Simulation summary

Calculations on the isolated neutral O–Ir diatomic system (lowest-energy spin-unrestricted solution found) with scalar-relativistic r2SCAN yield a ⟨S^2⟩ at 0.5 Å separation of 3.76, a ⟨S^2⟩ at 0.6 Å separation of 3.76, a ⟨S^2⟩ at 0.7 Å separation of 0.76, a ⟨S^2⟩ at 0.8 Å separation of 0.76, a ⟨S^2⟩ at 0.9 Å separation of 0.76 and a ⟨S^2⟩ at 1 Å separation of 0.75.
With scalar-relativistic r2SCAN, we obtain for the isolated neutral Cl–Tl diatomic system (lowest-energy spin-unrestricted solution found) a ⟨S^2⟩ at 2.2 Å separation of 0.00.
With scalar-relativistic r2SCAN, we obtain for an isolated pair of neutral K and Rb atoms (lowest electronic state found, spin-unrestricted) a ⟨S^2⟩ at 3.25 Å separation of 0.00 and a ⟨S^2⟩ at 3.5 Å separation of 0.00.
Calculations on the isolated neutral N–Rb diatomic system (lowest-energy spin-unrestricted solution found) with scalar-relativistic r2SCAN yield a ⟨S^2⟩ at 0.45 Å separation of 2.00, a ⟨S^2⟩ at 0.5 Å separation of 0.00, a ⟨S^2⟩ at 0.6 Å separation of 0.00, a ⟨S^2⟩ at 0.7 Å separation of 0.00, a ⟨S^2⟩ at 0.8 Å separation of 0.00 and a ⟨S^2⟩ at 0.9 Å separation of 0.00.